Computed values

CdZn2Te3 (Cmc21, No. 36); GAM; conduction-band effective mass 0.09 m_e